We ran HSE12s on a (100)-oriented film of IrLa₃ (thickness ~11 Å, Y replacing the outermost La atoms) and found that its calculated Eg is 0.0 eV.